First-principles data

Q: What does RPBE on r2SCAN+rVV10 geometries give for a slab of Pca2_1 Hf₀.₅Zr₀.₅O₂(111) in contact on both sides with the (111) surface of short-circuited nickel electrodes (6 cation planes thick, ordered alloy, fcc Ni strained to fit the film, abrupt single-domain model, polarization counted from cubic fluorite) (remark: not checked against measurements)?
A: The out-of-plane internal field E_int in the film (positive if parallel to the polarization) is 0.4 MV/cm.

Task: estimate the TASK on r2SCAN+rVV10 geometries result for a shorted capacitor of monoclinic (P21/c) ZrO2 (001) between Ti-ended TiN(111) electrodes (8 cation planes thick, clamped to the polar phase's lattice, twofold axis a along the polar phase's long axis, rock-salt TiN strained to fit the film, abrupt single-domain model) (remark: not checked against measurements).
Answer: magnitude of the film's internal electric field along the surface normal 0.0 MV/cm

Q: What does PBEsol on r2SCAN+rVV10 geometries give for an MFM capacitor at V = 0 (film: Pca21 Hf₀.₅Zr₀.₅O₂ (111), both electrodes: MoN (0001) with N termination) (6 cation planes thick, ordered alloy, NiAs-type MoN strained to fit the film, abrupt single-domain model, polarization counted from cubic fluorite) (remark: not checked against measurements; the electrode is strained by up to 5.4%; an electrode reconstructed)?
A: The out-of-plane internal field E_int in the film (positive if parallel to the polarization) is -1.5 MV/cm.

Task: estimate the r2SCAN+rVV10 result for an MFM capacitor at V = 0 (film: Pca21 Hf₀.₅Zr₀.₅O₂ (001), both electrodes: NbN (111) with N termination) (8 cation planes thick, ordered alloy, rock-salt NbN strained to fit the film, abrupt single-domain model, polarization counted from cubic fluorite) (remark: not checked against measurements; an electrode reconstructed).
Answer: out-of-plane internal field E_int in the film (positive if parallel to the polarization) 8.1 MV/cm

Task: estimate the r2SCAN+rVV10 result for a wurtzite Al₀.₆₇Sc₀.₃₃N(0001) film sandwiched between two Ta(110) electrodes under short-circuit boundary conditions (8 cation planes thick, ordered alloy with zigzag chains of the rarer cation, bcc Ta strained to fit the film, single domain) (remark: not checked against measurements; the electrode is strained by up to 5.2%; an interface reacted).
Answer: out-of-plane internal field E_int in the film (positive if parallel to the polarization) 0.6 MV/cm

Task: estimate the PBEsol on r2SCAN+rVV10 geometries result for a tetragonal PbTiO₃(001) thin film (space group P4mm) with platinum (001) top and bottom electrodes shorted together (17 cation planes thick, ending in TiO2, fcc Pt strained to fit the film, abrupt single-domain model, with Hf in place of all the outermost cations at its top interface, polarized toward the top interface) (remark: not checked against measurements; a band edge may be pinned at the Fermi level).
Answer: out-of-plane internal field E_int in the film (positive if parallel to the polarization) 1.6 MV/cm

Task: estimate the LDA on r2SCAN+rVV10 geometries result for a shorted capacitor of monoclinic (P21/c) HfO2 (001) between W(110) electrodes (8 cation planes thick, clamped to the polar phase's lattice, twofold axis a along the polar phase's long axis, bcc W strained to fit the film, abrupt single-domain model) (remark: not checked against measurements).
Answer: magnitude of the film's internal electric field along the surface normal 0.1 MV/cm

Task: estimate the r2SCAN+rVV10 result for a wurtzite AlN(0001) film sandwiched between two Mo(110) electrodes under short-circuit boundary conditions (10 cation planes thick, bcc Mo strained to fit the film, abrupt single-domain model) (remark: not checked against measurements).
Answer: out-of-plane internal field E_int in the film (positive if parallel to the polarization) 2.9 MV/cm

Task: estimate the RPBE on r2SCAN+rVV10 geometries result for a shorted metal/AlN/metal structure ((0001)-oriented wurtzite film, Re(0001) electrodes) (8 cation planes thick, hcp Re strained to fit the film, abrupt single-domain model) (remark: not checked against measurements).
Answer: out-of-plane internal field E_int in the film (positive if parallel to the polarization) 1.6 MV/cm

Q: What does r2SCAN+rVV10 give for a tetragonal BaTiO₃(001) thin film (space group P4mm) with gold (001) top and bottom electrodes shorted together (17 cation planes thick, ending in TiO2, fcc Au strained to fit the film, abrupt single-domain model) (remark: not checked against measurements; sensitive to the k-mesh; carriers spilled into the film in r2SCAN+rVV10, so barriers and fields reflect a pinned band edge, not the interface)?
A: The out-of-plane internal field E_int in the film (positive if parallel to the polarization) is -0.5 MV/cm.

Task: estimate the r2SCAN+rVV10 result for a shorted capacitor of wurtzite Al0.67Sc0.33N (0001) between Pt(001) electrodes (8 cation planes thick, ordered alloy with zigzag chains of the rarer cation, fcc Pt strained to fit the film, abrupt single-domain model) (remark: not checked against measurements; the electrode is strained by up to 5.8%).
Answer: out-of-plane internal field E_int in the film (positive if parallel to the polarization) 1.2 MV/cm

Task: estimate the LDA on r2SCAN+rVV10 geometries result for a shorted metal/AlN/metal structure ((0001)-oriented wurtzite film, Ti(0001) electrodes) (8 cation planes thick, hcp Ti strained to fit the film, single domain) (remark: not checked against measurements; the electrode is strained by up to 5.9%; an interface reacted).
Answer: out-of-plane internal field E_int in the film (positive if parallel to the polarization) 5.5 MV/cm